Simulation summary

Within PBEsol (partly with r2SCAN force constants) + T-matrix and Boltzmann transport, copper substituting for carbon in 4H-SiC (4H polytype, quasi-cubic (k) C site, charge +3, Cu relaxed off the site, no free-carrier scattering, 1e20 defects/cm³, averaged over directions) (remark: the same calculation in r2SCAN missed its lab check on dopants that give free carriers; the defect's scattering is probably a little low; may not be converged in the phonon mesh; from a small supercell, whose images affect the defect strongly) is found to have a thermal conductivity (lattice part, 200 K) of 200 W/m·K, a thermal conductivity (lattice part, 400 K) of 105 W/m·K and a thermal conductivity (lattice part, 600 K) of 77.1 W/m·K.